[r²SCAN] SnZnO2 [P-1], neutral vacant Sn site (4-fold site), 32-atom cell, from the pure elements: ΔEf = 1.8 eV
[PET-OMat-S (machine-learned potential)] La2Pd3AuGa4 [P-4m2], neutral Ga vacancy (site 2 of 3), 30-atom cell, from the pure elements: ΔEf = 1.4 eV
[GGA-PBEsol] Pb4SnS3Se2 [Imm2], neutral Sn-on-S antisite (site 3 of 3), 30-atom cell, from the pure elements: ΔEf = 2.6 eV
[r²SCAN] RbCdInCl6 [P312], neutral Cl interstitial, 27-atom cell, from the pure elements: ΔEf = 0.7 eV
[PET-OMat-S (machine-learned potential)] HfTiZn2 [P4/mmm], neutral Ti-on-Hf antisite defect, 32-atom cell, from the pure elements: ΔEf = 0.1 eV
[HSE] Y2Ni4CuP3 [P-4m2], neutral vacant P site (5-fold site), 40-atom cell, from the pure elements (remark: doubtful: it includes the strain energy of another functional's geometry): ΔEf = 2.8 eV
[r²SCAN] SnGe2Te3 [Cm], neutral Te vacancy (site 1 of 6), 36-atom cell, from the pure elements: ΔEf = 1.8 eV
[r²SCAN+SOC] YIrPtSi2 [P4/nmm], neutral vacant Si site (4-fold site), 40-atom cell, from the pure elements (remark: doubtful: it includes the strain energy of another functional's geometry): ΔEf = 1.4 eV
[r²SCAN] ScHfN2 [R-3m], neutral vacant Sc site, 28-atom cell, from the pure elements: ΔEf = 3.6 eV
[rev-vdW-DF2] FePt2Ni5 [Cmmm], neutral Ni vacancy (site 3 of 3), 32-atom cell, from the pure elements (remark: doubtful: it includes the strain energy of another functional's geometry): ΔEf = 1.0 eV
[SevenNet-l3i5 (machine-learned potential)] CaMg3Bi3 [R-3], neutral Ca-on-Mg antisite, 28-atom cell, from the pure elements: ΔEf = -0.6 eV
[r²SCAN] In2GaN3 [C222_1], neutral Ga interstitial, 24-atom cell, from the pure elements: ΔEf = 6.0 eV